First-principles data

When CoCu2Sb8 [P-1, no. 2] is calculated with PBEsol, the density is 7.467 g/cm³, the mean distance to the nearest neighbour is 2.553 Å, the lattice constant a is 5.356 Å, the lattice constant b is 6.780 Å, the lattice constant c is 7.370 Å and the mean distance from the Cu site to its 7 nearest neighbours is 2.819 Å.